With r2SCAN+rVV10, we obtain for Ba2YGaTe5 [Cmc21] a heat of formation of -1.6 eV per atom. With r²SCAN, we obtain for RhPtAg2Cd4 [P4/mmm] a heat of formation of -0.2 eV per atom. Calculations on Ca3In [Fm-3m] with r²SCAN yield a heat of formation of -0.3 eV per atom. With r²SCAN, we obtain for KSr2GdS4 [I4/mmm] a heat of formation of -2.2 eV per atom. With GGA-PBE, we obtain for W6PdAl3 [P4/mmm] a heat of formation of -0.1 eV per atom. Calculations on Lu2TiO5 [C2/c] with GGA-PBE yield a heat of formation of -3.3 eV per atom. With r2SCAN+rVV10, we obtain for AgAu2I3 [Cmc21] a heat of formation of 0.0 eV per atom. Calculations on YCo4Cu [P-3m1] with r²SCAN yield a heat of formation of 0.0 eV per atom. With r²SCAN, we obtain for TaVW4C3 [Cm] a heat of formation of -0.2 eV per atom. With r2SCAN+U, we obtain for Ra2FeO3I [P4/nmm] a heat of formation of -2.3 eV per atom. With r²SCAN, we obtain for Nb(BF4)F4 [Pmmn] a heat of formation of -3.2 eV per atom. Calculations on VMo3N4 [P63mc] with GGA-PBE yield a heat of formation of -0.5 eV per atom. Calculations on Co5Mo7N12 [P-31m] with r²SCAN yield a heat of formation of -0.4 eV per atom. With r²SCAN, we obtain for RhIrPt7B [R3m] a heat of formation of -0.1 eV per atom. Calculations on BiAuBr6 [P-1] with r2SCAN+rVV10 yield a heat of formation of -0.4 eV per atom. Calculations on Y4Sc2O9 [C2/m] with GGA-PBE yield a heat of formation of -3.5 eV per atom. Calculations on K2ThO3 [C2/c] with GGA-PBE yield a heat of formation of -2.5 eV per atom. Calculations on CrNiRh [Cmmm] with r²SCAN yield a heat of formation of -0.1 eV per atom. Calculations on Zr2TiW3 [Cmcm] with GGA-PBE yield a heat of formation of -0.1 eV per atom. Calculations on Rh8Cu3Ga5 [Pm-3m] with r²SCAN yield a heat of formation of -0.5 eV per atom. With r2SCAN+rVV10, we obtain for Na3P7 [R3c] a heat of formation of -0.4 eV per atom. Calculations on Ba4In2O5Cl4 [P4/mmm] with r²SCAN yield a heat of formation of -2.6 eV per atom. When ZnSO4 (Pnma) is measured, the formation enthalpy is -978.55 kJ/mol, or -1.6903 eV/atom (298 K). With r²SCAN, we obtain for ZnSO4 [P3121] (no spin) a heat of formation of -1.6 eV per atom. With r²SCAN, we obtain for MnCrSe2Br [Pnma] a heat of formation of -0.9 eV per atom.